Simulation summary

According to HSE06 on r2SCAN+rVV10 geometries, a free-standing (100) film of 6 cation layers cut from monoclinic (P21/c) HfO2 (with 2 × (O replaced by NH) on each face per 27 Å² cell) (remark: not checked against measurements; sensitive to the arrangement of H; the k-mesh can miss a band edge) has an E_vac − E_CBM(bulk) averaged over both faces of 1.17 eV. According to B2GP-PLYP-D3(BJ)//ωB97X-D3(BJ), the gas-phase ion-pair formation e⁻ + AuMe(PMe3) → AuMe⁻ + PMe3⁺ + e⁻ (remark: not checked against measurements) has an Eth (thermochemical, 0 K) of 9.23 eV.